First-principles data

r2SCAN with a full core hole run on non-crystalline InGaZnO4, O atom (neighbours Ga at 1.83 Å (which has 4 O), Zn at 1.95 Å (4 O), In at 2.06 Å (5 O); 2.53 Å from the defect) at an O vacancy (charge 0; the missing O was bonded to 1 In and 2 Zn; nearest metals Zn at 1.9 Å, In at 1.9 Å, Zn at 2.3 Å, Ga at 2.8 Å and Ga at 3.0 Å), broadening = 1 eV, energy calibrated to expt. ZnO peak (remark: such values missed their lab check; a learned potential made the glass) finished: O K-edge XANES onset energy at σ = 0.25 Mb = 531.48 eV, O K-edge XAS centroid (528–548 eV) = 538.38 eV, energy of the 1st of 4 peaks in the oxygen K-edge X-ray absorption spectrum = 533.5 eV, E_peak (O K-edge XAS, 2nd of 4 peaks) = 535.6 eV, oxygen K-edge NEXAFS peak position (3rd peak out of 4) = 538.1 eV, O K-edge XAS peak position (4th of 4 peaks) = 546.6 eV